crystal & symmetry & method & result \\
\hline
monoclinic zinc tungsten oxide & P2$_1$/c & DFT (r2SCAN) & electron effective mass 0.55 electron masses \\
monoclinic ordered La$_2$Sn$_{0.5}$Si$_{0.5}$Te & P2/m & r2SCAN+rVV10 & electrons per atom (filled shells, Te 5p) 4.5; band centre from the Fermi level (filled shells, Te 5p) -3.04 eV \\